First-principles data

| crystal | symmetry | functional | modulus of rigidity [GPa] | tensile modulus [GPa] |
|---|---|---|---|---|
| Ca2Cu3Mn3Tc8O24 | Pm-3 | r2SCAN+U | 91 | 239 |
| V2OI2 | I4/mmm | r2SCAN+rVV10 | 25 | 60 |
| rhombohedral perovskite LaCuO3 | - | r²SCAN | 69 | 184 |
| RbCoO2 | C2/c | r2SCAN+U | 22 | 56 |
| CoBe3 | Pm-3m | GGA-PBEsol | 78 | 204 |
| Tl2NpO6 | Pbcn | r²SCAN | 23 | 60 |
| Ti6Mn6Fe3Ga2Si | C2/m | r²SCAN | 84 | 198 |
| Th2GaP | Cmcm | r²SCAN | 48 | 124 |